Calculated properties

When LaYRhGe (Amm2) is calculated with DFT (PBEsol) (remark: without LO-TO splitting), the highest phonon wavenumber at q = 0 (without LO–TO splitting) is 196 cm⁻¹. When Ba2GeI6 (R-3m) is calculated with optB88-vdW (remark: without LO-TO splitting), the highest phonon wavenumber at q = 0 (without LO–TO splitting) is 149 cm⁻¹.